- amorphous mixed oxide of indium, gallium and zinc in the atomic proportions 2:1:1, Ga atom (neighbours O at 1.82, 1.88 and 1.88 Å; H at 1.64 Å; nearest metal Zn at 3.06 Å; 1.64 Å from the defect) at an O vacancy holding one H (charge +1; as H on metal; the missing O was bonded to 1 In, 1 Ga and 1 Zn; nearest metals Ga at 1.7 Å, Zn at 2.1 Å, In at 2.1 Å, In at 3.6 Å and In at 3.8 Å): r²SCAN (remark: not checked against measurements; a learned potential made the glass; without the cell's charged background, about 0.2 eV higher per unit of positive charge; with the core hole its sign may differ) Ga 1s XPS binding energy shift (initial-state approximation) referenced to the mean of all Ga sites in the defect-free film 0.37 eV, initial-state Ga 1s core-level binding energy shift relative to the same atom in the defect-free structure 0.68 eV